Computed values

Task: estimate the DFT-r2SCAN result for Ca3Pt8As in R3m.
Answer: interband contribution to ε2 at 3 eV 12 and interband contribution to ε2 at 5 eV 6.1

Task: estimate the DFT-r2SCAN result for TiRhPd in P63/mmc.
Answer: interband contribution to ε2 at 3 eV 26 and interband contribution to ε2 at 5 eV 8.2

Q: What does DFT-r2SCAN give for Au6Zn6Ga in P6/mmm?
A: The interband contribution to ε2 at 3 eV is 8.1 and the interband contribution to ε2 at 5 eV is 4.7.

Q: What does DFT-r2SCAN give for Mg3AuZn2 in P4/mmm?
A: The interband contribution to ε2 at 3 eV is 6.0 and the interband contribution to ε2 at 5 eV is 2.0.

Q: What does DFT-r2SCAN give for Cu4AgAl3 in Pmma?
A: The interband contribution to ε2 at 0.5 eV is 113, the interband contribution to ε2 at 0.75 eV is 58, the interband contribution to ε2 at 1 eV is 34, the interband contribution to ε2 at 1.25 eV is 17, the interband contribution to ε2 at 1.5 eV is 15 and the interband contribution to ε2 at 2 eV is 22.

Task: estimate the DFT-r2SCAN result for Y6AgAl5 in Cmmm.
Answer: interband contribution to ε2 at 3 eV 15 and interband contribution to ε2 at 5 eV 4.4

Task: estimate the DFT-r2SCAN result for Pd8Ga2Al in C2/m.
Answer: interband contribution to ε2 at 3 eV 10 and interband contribution to ε2 at 5 eV 5.9

Q: What does DFT-r2SCAN give for Ho5Rh3 in P63/mcm?
A: The interband contribution to ε2 at 0.5 eV is 61, the interband contribution to ε2 at 0.75 eV is 43, the interband contribution to ε2 at 1 eV is 50, the interband contribution to ε2 at 1.25 eV is 34, the interband contribution to ε2 at 1.5 eV is 27 and the interband contribution to ε2 at 2 eV is 19.

Task: estimate the r2SCAN+rVV10 result for InSn4Te5 in R-3m.
Answer: interband contribution to ε2 at 0.5 eV 48, interband contribution to ε2 at 0.75 eV 23, interband contribution to ε2 at 1 eV 17, interband contribution to ε2 at 1.25 eV 29, interband contribution to ε2 at 1.5 eV 47 and interband contribution to ε2 at 2 eV 49

Task: estimate the DFT-r2SCAN result for La3Cd2As6 in C2/m.
Answer: interband contribution to ε2 at 0.5 eV 15, interband contribution to ε2 at 0.75 eV 6.2, interband contribution to ε2 at 1 eV 3.1, interband contribution to ε2 at 1.25 eV 8.8, interband contribution to ε2 at 1.5 eV 9.5 and interband contribution to ε2 at 2 eV 8.7

Task: estimate the DFT-r2SCAN result for Zr4GaGe in P4/mcc.
Answer: interband contribution to ε2 at 0.5 eV 53, interband contribution to ε2 at 0.75 eV 38, interband contribution to ε2 at 1 eV 32, interband contribution to ε2 at 1.25 eV 22, interband contribution to ε2 at 1.5 eV 18 and interband contribution to ε2 at 2 eV 17

Task: estimate the DFT-r2SCAN result for Sc2Rh2In3 in C2/m.
Answer: interband contribution to ε2 at 3 eV 16 and interband contribution to ε2 at 5 eV 8.4

Task: estimate the DFT-r2SCAN result for Ca6Ag5Bi in Immm.
Answer: interband contribution to ε2 at 0.5 eV 56, interband contribution to ε2 at 0.75 eV 36, interband contribution to ε2 at 1 eV 28, interband contribution to ε2 at 1.25 eV 17, interband contribution to ε2 at 1.5 eV 13 and interband contribution to ε2 at 2 eV 12

Task: estimate the DFT-r2SCAN result for BaBi2O5 in Cmcm.
Answer: interband contribution to ε2 at 0.5 eV 12, interband contribution to ε2 at 0.75 eV 10, interband contribution to ε2 at 1 eV 11, interband contribution to ε2 at 1.25 eV 13, interband contribution to ε2 at 1.5 eV 4.5 and interband contribution to ε2 at 2 eV 0.73

Q: What does DFT-r2SCAN give for Sc4Ag3Ga in R-3m?
A: The interband contribution to ε2 at 0.5 eV is 26, the interband contribution to ε2 at 0.75 eV is 11, the interband contribution to ε2 at 1 eV is 11, the interband contribution to ε2 at 1.25 eV is 11, the interband contribution to ε2 at 1.5 eV is 11 and the interband contribution to ε2 at 2 eV is 11.

Q: What does DFT-r2SCAN give for ScHfAu2Ga2 in P-6m2?
A: The interband contribution to ε2 at 0.5 eV is 28, the interband contribution to ε2 at 0.75 eV is 29, the interband contribution to ε2 at 1 eV is 23, the interband contribution to ε2 at 1.25 eV is 21, the interband contribution to ε2 at 1.5 eV is 16 and the interband contribution to ε2 at 2 eV is 23.

Q: What does DFT-r2SCAN give for Mg14ZnAl in P4/mmm?
A: The interband contribution to ε2 at 0.5 eV is 123, the interband contribution to ε2 at 0.75 eV is 87, the interband contribution to ε2 at 1 eV is 52, the interband contribution to ε2 at 1.25 eV is 43, the interband contribution to ε2 at 1.5 eV is 21 and the interband contribution to ε2 at 2 eV is 9.1.

Task: estimate the DFT-r2SCAN result for NiAsP in P21/c.
Answer: interband contribution to ε2 at 3 eV 25 and interband contribution to ε2 at 5 eV 8.7

Q: What does r2SCAN+rVV10 give for In4Sb3As in P-43m?
A: The interband contribution to ε2 at 3 eV is 11 and the interband contribution to ε2 at 5 eV is 10.

Q: What does r2SCAN+rVV10 give for BaPt2SnBi in P21/m?
A: The interband contribution to ε2 at 3 eV is 9.0 and the interband contribution to ε2 at 5 eV is 7.6.

Task: estimate the r2SCAN+rVV10 result for Y5SiTe4 in I4/m.
Answer: interband contribution to ε2 at 3 eV 6.3 and interband contribution to ε2 at 5 eV 8.6

Q: What does DFT-r2SCAN give for HfTaW14 in Cmmm?
A: The interband contribution to ε2 at 3 eV is 20 and the interband contribution to ε2 at 5 eV is 20.

Q: What does DFT-r2SCAN give for RhIrCu in P63mc?
A: The interband contribution to ε2 at 0.5 eV is 169, the interband contribution to ε2 at 0.75 eV is 122, the interband contribution to ε2 at 1 eV is 84, the interband contribution to ε2 at 1.25 eV is 58, the interband contribution to ε2 at 1.5 eV is 37 and the interband contribution to ε2 at 2 eV is 24.

Task: estimate the DFT-r2SCAN result for SrCa4Mg5 in P4/mmm.
Answer: interband contribution to ε2 at 0.5 eV 14, interband contribution to ε2 at 0.75 eV 5.7, interband contribution to ε2 at 1 eV 9.9, interband contribution to ε2 at 1.25 eV 11, interband contribution to ε2 at 1.5 eV 8.3 and interband contribution to ε2 at 2 eV 9.6